Simulation summary

gas-phase reaction [Pb(NEtMe)2]2 → 2 Pb(NEtMe)2 | a collision-limit estimate on ωB97M(2)//PBE0-D3(BJ) (remark: not checked against measurements) | log10 of the upper-bound first-order rate constant (s⁻¹) in the high-pressure limit at 200 °C: 4.7 | log10 of the upper-bound first-order rate constant (s⁻¹) in the high-pressure limit at 300 °C: 7.4 | log10 of the upper-bound first-order rate constant (s⁻¹) in the high-pressure limit at 400 °C: 9.2
gas-phase reaction WF3Cl3 → WF2Cl3 + F | a collision-limit estimate on ωB97M-V//PBE0-D3(BJ) (remark: not checked against measurements) | log10 of the upper-bound first-order rate constant (s⁻¹) in the high-pressure limit at 200 °C: -24.2 | log10 of the upper-bound first-order rate constant (s⁻¹) in the high-pressure limit at 300 °C: -16.9 | log10 of the upper-bound first-order rate constant (s⁻¹) in the high-pressure limit at 400 °C: -11.8
gas-phase reaction GeMe2F2 → GeMeF2 + Me | a collision-limit estimate on PBE0-D3(BJ) (remark: not checked against measurements) | log10 of the upper-bound first-order rate constant (s⁻¹) in the high-pressure limit at 200 °C: -18.2 | log10 of the upper-bound first-order rate constant (s⁻¹) in the high-pressure limit at 300 °C: -11.8 | log10 of the upper-bound first-order rate constant (s⁻¹) in the high-pressure limit at 400 °C: -7.3
gas-phase reaction TiCl3(O2CH) → TiCl3 + O2CH | a collision-limit estimate on r2SCAN-D4//PBE0-D3(BJ) (remark: not checked against measurements) | log10 of the upper-bound first-order rate constant (s⁻¹) in the high-pressure limit at 200 °C: -22.6 | log10 of the upper-bound first-order rate constant (s⁻¹) in the high-pressure limit at 300 °C: -15.3 | log10 of the upper-bound first-order rate constant (s⁻¹) in the high-pressure limit at 400 °C: -10.2